Compound; Space group; Case; Functional; CBM depth below vacuum [eV]
PbSSe₂Sn₂; P3̄m1; (101̄0) face, 7.3 Å slab; DFT (PBEsol); 4.47